First-principles data

1. monoclinic FN2Rb2 in C2/m, +3.6% shear, axes [001] and [010]: r2SCAN mean NN distance 2.142 Å, shortest Rb–neighbor distance in the first coordination shell 2.788 Å, longest Rb–neighbour distance in the first coordination sphere 3.220 Å
2. Pb2SeTe, sheet: PBEsol mean NN distance 2.895 Å, separation of the outermost nuclei along the surface normal 3.117 Å, a-axis length 4.450 Å, cell parameter along the b axis 4.469 Å, average Pb-site bond length (first coordination sphere) 2.973 Å
3. cubic zinc oxide ZnO in F-43m, +1.12% shear, axes [110] and [001]: PBEsol mean NN distance 1.970 Å, shortest O–neighbor distance in the first coordination shell 1.970 Å, longest O–neighbour distance in the first coordination sphere 1.971 Å
4. LuNiSb in F-43m, on the lattice of ScNiSb: PBEsol mean NN distance 2.614 Å, ⟨d⟩ from the Lu site to its 4 NNs 2.614 Å
5. triclinic magnesium gold fluoride MgAuF5 in P-1: PBEsol (remark: doubtful) mean NN distance 1.924 Å
6. cubic cesium sodium iridium chloride Cs2NaIrCl6 in Fm-3m, cell parameters taken from Cs2AgIrCl6: HSE06 mean NN distance 2.659 Å, ⟨d⟩ from the Na site to its 6 NNs 2.791 Å
7. rhombohedral Ag6BiO8Sb in R3, cell parameters taken from Ag6BiAsO8: r2SCAN mean NN distance 2.090 Å, ⟨d⟩ from the Sb site to its 4 NNs 1.948 Å
8. orthorhombic Fe-Pd compound FePd3 in Pmmn, ↑↑↓↓: PBEsol mean NN distance 2.685 Å